Simulation summary

SrPdB2O5 (space group P1) by r2SCAN => formation energy -2.29 eV per atom
Cs$_{2}$TlScF$_{6}$ (space group No. 225) by r2SCAN0 => calculated least direct gap 7.63 eV, density 5.11 g/cm³, energy above competing phases -3 meV/atom
TiCoP (space group No. 62) by r2SCAN => net magnetic moment 0.00 μB per atom
ZrFeSb (space group No. 62) by r2SCAN => volume 18.6 Å³ per atom